Simulation summary

We ran r2SCAN on Sn₅HgSe₆ (C2/m) and found that its average bond length from Sn to its 6 closest atoms is 2.983 Å.

When Sr₃Pd₃GaSn₂ (Amm2) is calculated with r2SCAN, the average bond length from Sn to its 6 closest atoms is 2.953 Å.

We ran PBEsol on Ni₂Cu₄SnSb₇ (Pm) and found that its average bond length from Sn to its 6 closest atoms is 2.854 Å and its average bond length from Sb to its 6 closest atoms is 2.779 Å.

We ran r2SCAN on Li4NbSnF12 (C2/m) and found that its average bond length from Sn to its 6 closest atoms is 1.987 Å and its average bond length from Nb to its 6 closest atoms is 1.991 Å.